Formula & Symmetry & Case & Functional & Volume [A^3/atom] \\
\hline
monoclinic Al2GaInAs2Sb2 & #6 & +1.2% isotropic strain within the (001) plane & r²SCAN & 27.9 \\